Simulation summary

r²SCAN run on La8Ag2Al (space group C2/m) finished: minimum La–Ag interatomic distance = 3.17 Å, minimum La–Al interatomic distance = 3.22 Å
r2SCAN+rVV10 run on NaMgInBr6 (space group P-31c) finished: per-atom electron population of the occupied In(5s) states = 0.9, occupied In 5s band centre relative to the VBM = -5.59 eV, per-atom electron population of the occupied In(5p) states = 1.5, per-atom electron population of the occupied Br(4p) states = 5.5, occupied Br 4p band centre relative to the VBM = -1.34 eV
r²SCAN run on La2MgZn6 (space group P-3m1) finished: minimum Zn–Zn interatomic distance = 2.59 Å, minimum Mg–Zn interatomic distance = 2.81 Å, minimum La–Zn interatomic distance = 3.21 Å
r²SCAN run on Rb2BeO2 (space group P21/c) finished: CBM effective mass = 0.43 m0
r2SCAN+U+rVV10 run on Ag3MnI2Cl6 (space group C2/m) finished: magnetization M = 0.23 μB per atom
r2SCAN+rVV10 run on TlCuScCl6 (space group C2) finished: ΔE_hull = 38 meV per atom, atomisation energy per atom = 3.70 eV/atom, density = 3.59 g cm⁻³, formation energy per atom including spin-orbit coupling = -1.612 eV/atom
r2SCAN+U shifted to the HSE06 gap run on Ti(SO3)2 (space group P21/c) finished: photon energy hν at the 1 per micron onset of direct absorption = 3.40 eV, computed absorption edge offset above E_g = 0.17 eV, photon energy hν at the 10 per micron onset of direct absorption = 3.51 eV, direct-transition absorption coefficient α(589 nm) = 0.00 per μm, ideal solar cell efficiency for a 0.5 μm thick absorber with direct absorption only = 1.7 %
r²SCAN run on HfNbCN (space group R3m) finished: ratio of absorption cross-section to particle volume for a small sphere suspended in water at wavelengths of 400 to 700 nm = 30 μm²/μm³, ratio of absorption cross-section to particle volume for a small sphere suspended in water at wavelengths of 700 to 1350 nm = 4.1 μm²/μm³
r2SCAN+rVV10 run on BaSrAs (space group P3m1) finished: Sr quadrupolar coupling constant C_Q (absolute value) = 12.4 MHz, highest ν_NQR(Sr) = 2.06 MHz, EFG V_zz (As) = 3.53 ×10²¹ V/m², asymmetry parameter η of the As EFG tensor = 0.00, As quadrupolar coupling constant C_Q (absolute value) = 26.6 MHz, highest ν_NQR(As) = 13.3 MHz
r²SCAN run on Y2RuPt3Ga4 (space group P-4m2) finished: mean atoms-in-molecules (AIM) basin volume for Y = 15.7 Å³, mean atoms-in-molecules (AIM) basin volume for Ru = 19.9 Å³, mean atoms-in-molecules (AIM) basin volume for Pt = 25.2 Å³, mean atoms-in-molecules (AIM) basin volume for Ga = 13.9 Å³
r2SCAN+rVV10 run on NaCuInCl6 (space group C2) finished: computed lowest direct bandgap = 0.90 eV
r2SCAN+rVV10 run on Ge3AsP2 (space group C2/m) finished: hole DOS mass m_dh = 1.1 m0, hole effective density of states (Nv) at 300 K = 3e+19 cm⁻³, ΔE(VB1–VB2) = 0.33 eV